DFT results

Within r²SCAN+rVV10, SF4 adsorbed on bare cubic TaN(100), distorted (coverage 0.65 per nm², reacted: split into S (on Ta) and 4 × F (on Ta), 4 S-F bonds opened) (remark: the thin slab distorts; the surface is metastable, as it has a lower form) is found to have a shortest adsorbate–surface S–Ta distance of 2.15 Å and a shortest adsorbate–surface F–Ta distance of 1.89 Å.